With PBEsol, we obtain for fcc Cu bicrystal with an asymmetric 52.2° Σ75 boundary (3 -4 0)∥(2 -11 10) and interstitial F at the boundary (rank 21 among 62 sites, lowest MLIP energy first, solute density 1.04 nm⁻²) (remark: not checked against measurements; the solute changed the boundary's structure; may depend on the cell's size) a segregation energy from its most stable site in bulk Cu (negative if bound) of -0.68 eV.